Simulation summary

1. EuCu2Al [R-3m]: r2SCAN meta-GGA (remark: without LO-TO splitting) top zone-centre optical mode 334 1/cm
2. HgMoIr2 [P4/mmm]: PET-MAD-S 1.6 (machine-learned potential) (remark: without LO-TO splitting) top zone-centre optical mode 225 1/cm
3. TiSi4C4Sn [Cm]: PET-MAD-S 1.6 (machine-learned potential) (remark: without LO-TO splitting) top zone-centre optical mode 884 1/cm
4. Fe5CoNi2 [I4/mmm]: MEAM (force field) (remark: without LO-TO splitting) top zone-centre optical mode 276 1/cm